First-principles data

We ran r2SCAN meta-GGA on CaMgPtSn in Amm2 and found that its interband ε2 (0.5 eV) is 69, its interband ε2 (0.75 eV) is 38, its interband ε2 (1 eV) is 25, its interband ε2 (1.25 eV) is 22, its interband ε2 (1.5 eV) is 17 and its interband ε2 (2 eV) is 15. When Li3RhPa2Se6 in C2/m is calculated with r2SCAN meta-GGA, the sizes of spin moments (with spin-orbit coupling, Rh) is 0.17 μB, the sizes of spin moments (with spin-orbit coupling, Pa) is 0.65 μB and the net spin moment (with spin-orbit coupling) is 1.86 μB per formula unit. We ran r2SCAN meta-GGA on RhOF in P21 and found that its nearest neighbours (Rh–O) is 1.92 Å and its nearest neighbours (Rh–F) is 2.02 Å. When SrCa8Sb6 in R-3 is calculated with r2SCAN+rVV10, the gap slope with pressure is -119 meV/GPa, the computed gap slope with log volume is 3.69 eV, the computed least direct gap slope with log volume is 3.40 eV and the hydrostatic bulk modulus is 31.0 GPa. When CsCuRhCl6 in C2 is calculated with r2SCAN+rVV10, the volume is 28 Å³ per atom. When Y3PSe2 in Immm is calculated with r2SCAN meta-GGA, the elastic constant (C11) is 148 GPa, the elastic constant (C12) is 26.0 GPa, the elastic constant (C13) is 72.2 GPa, the elastic constant (C22) is 214 GPa, the elastic constant (C23) is 29.7 GPa and the elastic constant (C33) is 137 GPa. When NiThF6 in Fm-3m is calculated with r2SCAN+U, the nearest neighbours (Ni–F) is 2.00 Å and the nearest neighbours (Th–F) is 2.23 Å. We ran r2SCAN+rVV10 on FeTa2S6 in C2/m and found that its states at the Fermi level per eV per atom of its element (Fe 3d) is 0.49, its states at the Fermi level per eV per atom of its element (Ta 5d) is 0.17 and its states at the Fermi level per eV per atom of its element (S 3p) is 0.055. We ran r2SCAN meta-GGA on EuAlF6 in Fm-3m and found that its formation energy is -3.9 eV per atom. When C13H11N3O7 in P21 is calculated with r2SCAN+rVV10, the nearest neighbours (H–O) is 1.01 Å, the nearest neighbours (H–N) is 1.03 Å, the nearest neighbours (C–H) is 1.08 Å, the nearest neighbours (O–N) is 1.22 Å, the nearest neighbours (C–O) is 1.25 Å and the nearest neighbours (C–C) is 1.38 Å. When MoB2O6 in C2 is calculated with r2SCAN meta-GGA, the hole mass (at 12° from [101]) is 2.0 m_e, the hole mass (at 17° from [10−1]) is 2.1 m_e and the hole mass (along b) is 9.0 m_e. We ran r2SCAN meta-GGA on MgIr in Cmmm and found that its unscreened plasma energy of free electrons is 4.23 eV, its least unscreened plasma energy over polarisations is 3.22 eV, its lowest plasmon is 17.24 eV, its plasmonic quality −ε1/ε2 at 633 nm is 0.16, its sunlight absorbed by an opaque piece is 41 % and its daylight through a 10 nm film is 24 %. When LuNiC2 in Amm2 is calculated with r2SCAN meta-GGA, the nearest neighbours (C–C) is 1.37 Å, the nearest neighbours (Ni–C) is 1.91 Å and the nearest neighbours (Lu–C) is 2.57 Å. When Hf7SiO16 in P-1 is calculated with r2SCAN meta-GGA, the electron mass (at 24° from [110]) is 2.8 m_e, the electron mass (at 10° from [1−1−1]) is 5.4 m_e and the electron mass (at 9° from [101]) is 7.4 m_e. We ran HSE06 hybrid DFT on Bi2Nb3S6 in P63/mcm and found that its computed band gap is 0.0 eV. When V4C2AsS in P-6m2 is calculated with r2SCAN meta-GGA, the states at the Fermi level is 0.57 per eV per atom. We ran r2SCAN meta-GGA on CaAg2Sb2 in Cmcm and found that its colour CIELAB (L*) is 73, its colour CIELAB (a*) is 6, its colour CIELAB (b*) is 9 and its colour CIELAB (C*) is 11. We ran r2SCAN+U on Lu2NiMnO6 in P21/c and found that its energy above hull is 0.0 meV/atom and its density is 8.83 g/cm³. We ran r2SCAN meta-GGA on DyAl in Pm-3m and found that its unscreened plasma energy of free electrons is 3.89 eV, its lowest plasmon is 13.85 eV, its interband onset is 0.47 eV, its plasmonic quality −ε1/ε2 at 633 nm is 0.03, its sunlight absorbed by an opaque piece is 41 % and its daylight through a 10 nm film is 15 %. When Y2CBr2 in R-3m is calculated with r2SCAN+rVV10, the field gradient Vzz (Y) is 0.67 ×10²¹ V/m², the field gradient's asymmetry (Y) is 0.00, the field gradient Vzz (C) is 0.186 ×10²¹ V/m², the field gradient's asymmetry (C) is 0.00, the field gradient Vzz (Br) is 4.41 ×10²¹ V/m² and the field gradient's asymmetry (Br) is 0.00. When Y4PdIn in F-43m is calculated with r2SCAN meta-GGA, the nearest neighbours (Y–Pd) is 2.88 Å and the nearest neighbours (Y–In) is 3.25 Å. When CsTlCoCl4 in P21/m is calculated with r2SCAN+U+rVV10, the mean Bader basin volume (Cs) is 37.7 Å³, the mean Bader basin volume (Tl) is 30.1 Å³, the mean Bader basin volume (Co) is 12.3 Å³ and the mean Bader basin volume (Cl) is 32.0 Å³. When PdAu2Zn8 in Imm2 is calculated with r2SCAN meta-GGA, the mean Bader basin volume (Pd) is 18.5 Å³, the mean Bader basin volume (Au) is 21.8 Å³ and the mean Bader basin volume (Zn) is 13.1 Å³. When Ba4GaSbO8 in Cmmm is calculated with r2SCAN with spin–orbit coupling, the valence spin splitting is 0.00 meV, the valence spin splitting coefficient α is 0.00 eV Å, the conduction spin splitting is 0.00 meV and the conduction spin splitting coefficient α is 0.00 eV Å.